DFT results

CaHfNa2Te4 in P2/m, no. 10 (ε_biax = -2.4% in the (001) plane, all other strains zero) was studied in MN15-L, where its calculated electronic band gap equals 0.30 eV.